## gaseous HfCp(NH2)⁺, doublet, cation of: amido(cyclopentadienyl)hafnium
ωB97X-D3(BJ) results
zero-point energy: 2.974 eV

## gaseous Ru(C2H4)⁺, quartet, cation of: (ethylene)ruthenium
ωB97X-D3(BJ) results
zero-point energy: 1.452 eV
lowest harmonic wavenumber: 324 cm-1
highest harmonic wavenumber: 3239 cm-1

## gaseous SiH(NSi2H6)⁺, doublet, cation of: (disilylamido)hydridosilicon
ωB97X-D3(BJ) results
zero-point energy: 1.780 eV

## gaseous Ga(iPr)3⁺, doublet, cation of: triisopropylgallium
ωB97X-D3(BJ) results
zero-point energy: 7.603 eV

## gaseous SnCl2(NEtMe)⁺, singlet, cation of: dichloro(ethylmethylamido)tin
ωB97X-D3(BJ) results
remark: the ion is at best metastable
zero-point energy: 3.109 eV

## gaseous MoO2(OH)2, name: dihydroxodioxomolybdenum
ωB97X-D3(BJ) results
zero-point energy: 0.910 eV
lowest harmonic wavenumber: 211 cm-1
highest harmonic wavenumber: 3904 cm-1

## gaseous Ga(NMe2)3, name: tris(dimethylamido)gallium
ωB97X-D3(BJ) results
zero-point energy: 6.732 eV

## gaseous ZnH(OSiMe3), name: hydrido(trimethylsiloxo)zinc
ωB97X-D3(BJ) results
zero-point energy: 3.325 eV

## gaseous NbF4Cl⁻, doublet, anion of: chlorotetrafluoroniobium
ωB97X-D3(BJ) results
zero-point energy: 0.236 eV
lowest harmonic wavenumber: 57 cm-1
highest harmonic wavenumber: 659 cm-1

## gaseous Cu(thd)⁻, doublet, anion of: (2,2,6,6-tetramethyl-3,5-heptanedionato)copper
ωB97X-D3(BJ) results
zero-point energy: 7.674 eV

## gaseous TaF3Cl2⁺, doublet, cation of: dichlorotrifluorotantalum
ωB97X-D3(BJ) results
zero-point energy: 0.258 eV
lowest harmonic wavenumber: 28 cm-1
highest harmonic wavenumber: 786 cm-1

## gaseous AsClBr2⁻, doublet, anion of: dibromochloroarsine
ωB97X-D3(BJ) results
zero-point energy: 0.059 eV

## gaseous SnH2(OH)⁻, singlet, anion of: dihydrido(hydroxo)tin
ωB97X-D3(BJ) results
zero-point energy: 0.648 eV
lowest harmonic wavenumber: 258 cm-1
highest harmonic wavenumber: 3896 cm-1

## gaseous GeF⁻, triplet, anion of: fluorogermylidyne radical
ωB97X-D3(BJ) results
zero-point energy: 0.032 eV
harmonic wavenumber: 513 cm-1

## gaseous WHF5, name: pentafluorohydridotungsten
ωB97X-D3(BJ) results
zero-point energy: 0.569 eV
lowest harmonic wavenumber: 6 cm-1
highest harmonic wavenumber: 2139 cm-1

## gaseous TaF5(OMe2), name: (dimethyl ether)pentafluorotantalum
ωB97X-D3(BJ) results
zero-point energy: 2.566 eV